{"compound": "single-layer MoSe₂–a-Si₀.₉Sn₀.₁O₂ interface", "method": "dielectric-dependent PBE0", "remark": "a learned potential made the glass; this method failed its lab check", "theoretical band-gap energy of the gate insulator [eV]": 9.521}
{"compound": "amorphous Al1O0.33N0.78 on Ge", "method": "dielectric-dependent PBE0", "remark": "a learned potential made the glass; this method failed its lab check", "theoretical band-gap energy of the gate insulator [eV]": 4.363}
{"compound": "Si₃Ge–a-Ga₀.₇Hf₀.₃O₁.₆₅ interface", "method": "dielectric-dependent PBE0", "remark": "a learned potential made the glass; this method failed its lab check", "theoretical band-gap energy of the gate insulator [eV]": 5.284}
{"compound": "amorphous Ga0.5Si0.5O1.5N0.17 on Si", "method": "dielectric-dependent PBE0", "remark": "a learned potential made the glass; this method failed its lab check", "theoretical band-gap energy of the gate insulator [eV]": 6.358}
{"compound": "amorphous PYO4 on InGaAs2", "method": "dielectric-dependent PBE0", "remark": "a learned potential made the glass; this method failed its lab check", "theoretical band-gap energy of the gate insulator [eV]": 8.072}
{"compound": "amorphous Hf0.6Al0.4O1.8 on SiGe", "method": "dielectric-dependent PBE0", "remark": "a learned potential made the glass; this method failed its lab check", "theoretical band-gap energy of the gate insulator [eV]": 6.583}
{"compound": "amorphous La0.9Si0.1O1.55 on GaN", "method": "dielectric-dependent PBE0", "remark": "a learned potential made the glass", "theoretical band-gap energy of the gate insulator [eV]": 5.438}
{"compound": "amorphous Ga2O3 on AlGaAs2", "method": "dielectric-dependent PBE0", "remark": "a learned potential made the glass; this method failed its lab check", "theoretical band-gap energy of the gate insulator [eV]": 4.686}